Compound	Space group	Theory	vt (polycrystal) [km s⁻¹]	Elastic-constant Debye temperature TD [K]
Sc4As2PSe	P4/mmm	DFT (r2SCAN)	3.779	458.9
Hf3Ta3V2Zr	R3	PET-OMat-S (machine-learned potential)	1.656	208.1
ordered Cd0.75Zn0.125Hg0.125S0.75Te0.25	P1	Stillinger-Weber (force field)	2.416	269.4
ordered Hg0.25Zn0.5Cd0.25S	Pm	Stillinger-Weber (force field)	2.489	295.2